{"formula": "gas-phase reaction AlH2(nPr) → AlH + C3H8", "xc": "CCSD(T)//PBE0-D3(BJ)", "remark": "not checked against measurements", "one-step enthalpy of the transition state relative to the reactants at 298 K [kJ/mol]": 244.7}
{"formula": "the gas-phase reaction ReCp(CO)2(NCMe) → ReCp(CO)2 + MeCN", "case": "NCMe: acetonitrile", "xc": "a collision-limit estimate on ωB97M(2)//PBE0-D3(BJ)", "remark": "not checked against measurements", "upper limit of log10 k∞ (k∞ in s⁻¹) at 200 °C": -2.4, "upper limit of log10 k∞ (k∞ in s⁻¹) at 300 °C": 1.1, "upper limit of log10 k∞ (k∞ in s⁻¹) at 400 °C": 3.6}
{"formula": "CH3C(C)CC(CH2)CH2_ads on ruthenium (10-15)", "xc": "r2SCAN+rVV10//rev-vdW-DF2", "remark": "the same calculation in rev-vdW-DF2 missed its lab check", "formation energy with CH4(g) and H2(g) as reference states [eV]": 5.80}
{"formula": "gas-phase ion-pair formation e⁻ + AlMe2(OSiMe3) → AlMe(OSiMe3)⁺ (rearranged) + CH3⁻ + e⁻", "xc": "B2GP-PLYP-D3(BJ)//ωB97X-D3(BJ)", "remark": "not checked against measurements", "thermochemical threshold Eth(0 K) [eV]": 9.71}
{"formula": "NH2⁺ formation by elimination of neutral CrO2Cl from gas-phase CrO2Cl(NH2)⁺", "xc": "ωB97M-V//ωB97X-D3(BJ)", "remark": "not checked against measurements; unsure, as CCSD(T) disagrees; the double hybrid and the other functionals disagree", "E_diss at 0 K [eV]": 3.48}
{"formula": "mono-H-terminated Si(100)-(2×1) (one H bonded to each dimer atom)", "case": "etch step (*Ge)2(*GeH)SiF + HF(g) → (*Ge)2SiF2 + *GeH2 (HF breaking the Si-Ge dimer bond; Ge in place of three of the site's Si neighbours), 1.18 nm² surface cell", "xc": "ωB97M-V//r2SCAN+rVV10", "remark": "r2SCAN+rVV10 missed its lab check on barriers", "forward activation barrier starting from the adsorbed reactant [eV]": 1.45, "ETS − E_separated reactants [eV]": 1.16, "Ea,rev [eV]": 2.64}
{"formula": "a-Si3N4 with an areal density of 4.3 per nm² for NH2 and 4.3 per nm² for NH", "case": "reaction N-[C3H7Cl2Si]* + HfCp(NMe2)3 → N-Hf(C5H5)(NMe2)2* + [C3H7Cl2Si]NMe2 (HfCp(NMe2)3 = (cyclopentadienyl)tris(dimethylamido)hafnium) at a full inhibitor layer of trichloro(propyl)silane (bound by Si(nPr)Cl3 + H* → SiC3H7Cl2* + HCl; 2.6 per nm²), 1.16 nm² supercell", "xc": "HSE06-D3(BJ)//r2SCAN+rVV10", "remark": "not checked against measurements; from a constrained structure, not a true saddle; its edge-sharing tetrahedra may be unusually reactive; one patch of a glass that a learned potential made; the slab has a lower form", "energy of the transition state with respect to the separated reactants [eV]": 6.53, "ETS − EIS, with the adsorbed state as initial state (IS) [eV]": 7.35}
{"formula": "HfO2 with the monoclinic P21/c structure, Ni acceptors on 3.12% of the cation sublattice, O-site vacancies (1.56%) providing charge compensation", "case": "relaxed lattice parameters and positions (zero stress), one Hf31NiO63 SQS, no configurational averaging", "xc": "LDA", "remark": "the gap is narrow, which makes responses unsure", "average low-frequency dielectric constant at constant strain": 18.4, "lowest principal static dielectric constant at constant strain": 14.4, "intermediate principal value of the clamped static dielectric tensor": 19.4, "maximum principal static dielectric constant, strain-clamped": 21.3}
{"formula": "gas-phase reaction Ir(acac)(chd) → Ir(chd) + acac", "case": "acac: acetylacetonato, chd: 1,3-cyclohexadiene", "xc": "PBE0-D3(BJ)", "remark": "not checked against measurements", "BDE at 298 K [kJ/mol]": 492.4, "entropy of reaction, ΔS_rxn (T = 298 K, P = 1 bar) [J/(mol K)]": 223}
{"formula": "polar orthorhombic (Pca21) ZrO2 with Mo on 12.5% of the cation sites and compensating vacancies on 6.25% of the cation sites", "case": "stress-free, one quasi-random Zr26Mo4O64 cell, uniform polarization reversal with oxygen crossing the cation planes, through Pbcm", "xc": "HSE06 on r2SCAN+rVV10 geometries", "calculated band gap (at the transition state) [eV]": 2.9}
{"formula": "a-In–Ga–Zn–O with cation ratio In:Ga:Zn = 1:2:1", "case": "13 non-hydroxyl O atoms (those within 4 Å of the defect) at interstitial H (charge +1; as a hydroxyl; nearest metals Ga at 2.5 Å, Ga at 2.5 Å, In at 2.6 Å, Ga at 2.9 Å and Ga at 3.3 Å)", "xc": "r2SCAN", "remark": "not checked against measurements; a learned potential made the glass; without the cell's charged background, about 0.2 eV higher per unit of positive charge", "average initial-state O 1s core-level binding energy shift relative to the same atoms in the defect-free structure [eV]": 0.11}
{"formula": "a-InGaZnO4 (cooling rate 270 K/ps)", "case": "Ga atom (bonded to 4 O; 3.00 Å from the defect) at interstitial H (charge -1; as H on metal; nearest metals Zn at 1.7 Å, In at 1.9 Å, Zn at 2.6 Å, Ga at 2.8 Å and Ga at 3.0 Å)", "xc": "LAK on r2SCAN geometries", "remark": "such values missed their lab check; a learned potential made the glass; usually not the lowest form at this charge", "⁷¹Ga quadrupole coupling constant (C_Q) [MHz]": 19.5}
{"formula": "Mo(110) with an adatom", "case": "reaction Mo* + 6 CO(g) → Mo(CO)6(g) at the added Mo atom (originally bonded to 4 Mo), 1.75 nm² cell", "xc": "rev-vdW-DF2//r2SCAN+rVV10", "remark": "not checked against measurements", "overall reaction energy per atom removed [eV]": -5.95}
{"formula": "gas-phase electron–COS collision process yielding the CS⁺ fragment ion, a neutral O atom and 2 free electrons", "xc": "PBE0-D3(BJ)//ωB97X-D3(BJ)", "remark": "not checked against measurements", "thermochemical threshold Eth(0 K) [eV]": 18.49}
{"formula": "clean Cu(111)", "case": "tetrakis(ethylmethylamido)hafnium adsorbed on a full inhibitor layer of acetylacetone (enol) (bound by Hacac → C5H7O2* + ½ H2; 2.7 per nm²), 1.48 nm² supercell", "xc": "rev-vdW-DF2//r2SCAN+rVV10", "remark": "not checked against measurements; the inhibitors move aside, over an unknown barrier", "molecular adsorption energy, E(surface + molecule) − E(surface) − E(molecule) [eV]": -0.91}
{"formula": "gas-phase dissociative electron attachment e⁻ + HfF3(NMe2) → HfF2(NMe2)⁻ + F", "xc": "CCSD(T)//ωB97X-D3(BJ)", "remark": "not checked against measurements", "thermochemical threshold Eth(0 K) [eV]": 6.03}